Calculated properties

We ran PET-OMat-S (machine-learned potential) on Hf₂ZrVZn₂Ga₂ [C222] and found that its V/N is 17 Å^3/atom.
We ran r2SCAN-L on Hf2PdIr [Fm-3m] and found that its V/N is 18 Å^3/atom.